First-principles data

DFT (r2SCAN) gives AuNbS2 (P-6m2) a magnetic moment per atom of 0.00 μB per atom.
DFT (r2SCAN) predicts that tetragonal BaIn₆ (P4/nbm) has an average volume per atom of 29.9 Å³ per atom.